Computed values

According to r²SCAN, orthorhombic SrPtAl (space group Pnma, no. 62) has a reflectance (450 nm) of 54 %, a reflectance (550 nm) of 50 %, a reflectance (633 nm) of 51 % and a reflectance (650 nm) of 53 %.